Computed values

[PBEsol] VZrHfS6 [P312, trigonal] (remark: doubtful: it includes the strain energy of another functional's geometry): formation energy = -1.37 eV atom⁻¹